We ran vdW-DF-C09 on Hf₂Sn (I4/mcm, no. 140) (on the lattice of Hf2Ge) and found that its density of states within about 0.2 eV of the Fermi level is 0.334 states/eV per atom.
When TlLaSTe (R3m, no. 160) (on the lattice of KLaSTe) is calculated with AM05, the theoretical band gap is 1.56 eV.
When In₅Al₂As₇ (R3m, no. 160) is calculated with HLE16, the mean electron effective mass is 0.04 electron masses.
We ran PET-OMAD-S (machine-learned potential) on gallium vanadate (GaVO₄) (Cmcm, no. 63) and found that its mean lattice thermal conductivity at 300 K is 11.04 W/(m K) and its mean lattice thermal conductivity at 300 K with a single isotope of each element is 11.11 W/(m K).
When Cr₂AlB (P6₃/mmc, no. 194) (+1.6% uniaxial strain along [11-20]) is calculated with DFT-PBEsol, the lowest optical phonon at the zone centre (negative if imaginary) is 115.0 cm⁻¹.
When NbWPd2 (Pmmm) is calculated with DFT-r2SCAN, the electron-phonon coupling constant λ is 0.388 and the electrons' mean free path at 300 K is 7.821 nm.
When Mg₃CdZn₂O₆ (P3m1, no. 156) is calculated with PBEsol+D3, the theoretical band gap is 0.51 eV.
We ran rVV10 on SrClI (C2/m, no. 12) and found that its density is 3.805 g/cm³, its mean distance to the nearest neighbour is 3.045 Å and its mean distance from Cl to its 3 nearest neighbours is 2.895 Å. When SrClI (phase not stated) is measured, the density is 4.1 g/cm³ (Eu2+-doped).